Simulation summary

compound	system	functional	remark	mean energy of reaction for building up this coverage from zero [eV]
Cu(111) slab, initially bare, with O surface coverage of 9.1 atoms per square nanometre	reaction H2O(g) → O(surface) + H2(g), periodic surface cell, 0.66 nm² in area	r²SCAN+rVV10	this method missed its lab check; a rebuilt layer, which a real surface needn't reach	0.78